Hf5CuSn3(10-10) surface (P6_3/mcm) was studied in DFT (PBEsol), where its E_vac − E_F equals 4.39 eV. Within HSE06 hybrid DFT, AgGaGeTe4 (I-4) is found to have a calculated minimum vertical gap between the valence and conduction bands of 1.58 eV and a calculated band gap with SOC of 0.87 eV. alpha-beryllium sulfate was studied in diffusion Monte Carlo on cohesion (with LDA's fixed nodes), where its E_coh (DMC) equals 4.87 eV atom⁻¹. Within r²SCAN+U+rVV10, CuAs2O6 (C2/m) is found to have an energy change from FM to the most stable non-FM ordering of -8.4 meV per magnetic atom.